r2SCAN run on MgAg4Ga2 (I4/mmm) finished: nearest neighbours (Ga–Ga) = 2.65 Å, nearest neighbours (Ag–Ag) = 2.77 Å, nearest neighbours (Mg–Ag) = 2.89 Å
HSE06 run on RbK2AlAs2 (Ibam, orthorhombic) finished: computed band gap = 1.1 eV
r2SCAN run on Y2Mg2Fe (I4/mmm, tetragonal) finished: absorption of a small sphere in water (400 to 700 nm) = 20 μm²/μm³, absorption of a small sphere in water (700 to 1350 nm) = 5.1 μm²/μm³
r2SCAN run on PtRu2O6 (P-3m1), 99Ru Mössbauer spectrum finished: isomer shift against Ru metal (Ru) = -0.25 mm/s, quadrupole coupling (Ru) = 1.19 mm/s, field gradient Vzz (Ru) = 15.3 ×10²¹ V/m², field gradient's asymmetry (Ru) = 0.38